Computed values

Si, Pt_Si-Al_Si associate, charge 0, spin 1/2, about C1 symmetry, nucleus: Pt with 3 Si at 2.34 to 2.35 Å and 1 Al at 2.44 Å, part of the defect, 2.35 Å from the atom with the most spin by r2SCAN on HSE06 geometries -> integrated spin magnetization in the atom's Voronoi volume 0.179 electrons